Simulation summary

Formula	System	Functional	Remark	Result
P replacing Ru at the coincidence interface between RuAl(110) and Ti(0001)	1 solute per 1.26 nm², 10:18 surface unit cell match, twist angle 5.3°, Ti strain -2.2% and -4.2%	r2SCAN meta-GGA	not checked against measurements; an idealized interface, with no sites tried inside the Ti; the conductor would break within itself first	free-surface segregation energy from a substitutional site in bulk RuAl (negative if bound) (solute on the Ti fracture surface) -2.50 eV
Al substituting for Ru at the coincidence interface of RuAl(110) with N-terminated TiN(111)	antisite coverage of 1 per 1.64 nm², lattice matching 13:21 (surface cells), θ = 11.3°, ε(TiN) = 1.7%, -1.2%	r2SCAN meta-GGA	not checked against measurements; an idealized interface, with no sites tried inside the TiN; the host has moments that may be an artifact	free-surface segregation energy from a substitutional site in bulk RuAl (negative if bound) (antisite atom on the RuAl fracture surface) -0.96 eV